Computed values

[ωB97M-V//ωB97X-D3(BJ)] the gas-phase dissociative ionization e⁻ + IrCp(PF3) → Ir(PF3) + Cp⁺ + 2 e⁻ (remark: not checked against measurements; a ground state's spin is unsure): thermochemical threshold at 0 K = 11.56 eV
[r2SCAN ΔSCF on r2SCAN+rVV10 geometries] bare RuAl (110) substrate, F atom (bonded to Ta; F-Ta 1.87 Å) of intact adsorbed TaF5, at a coverage of 1.00/nm² (remark: its lab check passed, but had no case like this): F 1s core-level binding energy (CLBE, Fermi-level reference, aligned to one measured peak) = 684.75 eV
[optB88-vdW on rev-vdW-DF2 geometries] bare α-Al2O3(0001), ordered monolayer of the phosphonic acid C12H24F3O3P (R-PO(OH)2 → RPO3H* + H*, R = 12,12,12-trifluorododecyl, H* on a surface anion), 3.83 molecules per nm², 3 per cell (remark: not checked against measurements; includes a rearrangement of the surface): reaction energy per molecule relative to the uncoated surface and gas-phase molecules (negative = favorable) = -5.00 eV
[r2SCAN+rVV10] α-quartz SiO2(0001) (9.7 geminal silanols per nm²) with adsorbed PH3, molecular adsorption, coverage 0.70 nm⁻²: substrate deformation energy E_def,sub = 0.01 eV, E_def(adsorbate) = 0.00 eV, interaction energy of the deformed adsorbate and surface = -0.26 eV, E_ads,nl (nonlocal dispersion part of the adsorption energy) = -0.12 eV, ΔZPE_ads = 0.03 eV, ω_max of the adsorbate (harmonic) = 2412 cm-1
[r2SCAN+rVV10//rev-vdW-DF2] loss of one H atom from adsorbed CH2CH to the Hf/N-terminated HfN(100) surface, leaving C2H2* and H* (remark: not checked against measurements; the program warned about an electronic state): ΔEr (each adsorbed species calculated separately) = 0.08 eV
[r2SCAN+rVV10] TiN(111), with a full layer of O in the places of the next N, and H on one O in three, reaction O-H* + MoO2Cl2 → O-MoOCl2(OH)* at a full inhibitor layer of trimethoxy(propyl)silane (bound by Si(nPr)(OMe)3 + H* → SiC5H13O2* + CH4O; 1.8 per nm²), 1.62 nm² cell (remark: not checked against measurements; from a constrained structure, not a true saddle): TS energy relative to separated reactants = -1.11 eV, shift of the transition-state energy by the inhibitor, inhibited less uninhibited surface, each at its best site = -0.36 eV
[PBEsol + a wind-force scattering model] Rh2Si in Pnma, migration of a lattice Rh atom into a neighboring V_Rh site, 2.77 Å hop, Δr = (0.32, -0.5, 0.13) in fractional coordinates, Rh 4c site (NN Si, 2.47 Å) → Rh 4c site (NN Si, 2.39 Å) (remark: the same calculation in r2SCAN missed its lab check; its sign is often wrong in transition metals): electromigration wind-force coefficient K, Z*_wind × ρ, with j parallel to the jump vector (negative = force in the direction of electron flow) = -246 μΩ·cm
[rev-vdW-DF2] solid Mo(C6H9N2O)2O2 (C6H9N2O has SMILES CC(C)([O-])n1cccn1), molecular crystal, space group Cc, 2 formula units per primitive cell: d_avg(Mo–O) = 1.845 angstrom, d_avg(Mo–N) = 2.331 angstrom, shortest intermolecular O···H distance = 2.18 angstrom, shortest intermolecular C···H distance = 2.65 angstrom, shortest intermolecular O···C distance = 3.06 angstrom, shortest intermolecular Mo···C distance = 4.10 angstrom